{"formula": "zircon-type hafnium(IV) silicate", "case": "Mo interstitial (Mo_i)", "xc": "r2SCAN with HSE06 band edges", "remark": "a lower state may be missing", "highest stable charge q [e]": 6, "lowest thermodynamically stable charge state [e]": -4}